compound; symmetry; method; result
Sc2AuGa2; P4/mbm; r²SCAN; "unscreened plasma energy of free electrons 3.25 eV; least unscreened plasma energy over polarisations 2.94 eV; lowest plasmon 13.84 eV; sunlight absorbed by an opaque piece 46 %; daylight through a 10 nm film 24 %; width of hyperbolic range 0.00 eV"
Pt9CuSb2; P4/mmm; r²SCAN; mean interband ε2 from 800 to 2500 nm 41